* tetragonal disilicon carbide in I-4m2, tetragonal: DFT (PBEsol) density of states within about 0.2 eV of the Fermi level 0.219 states/eV per atom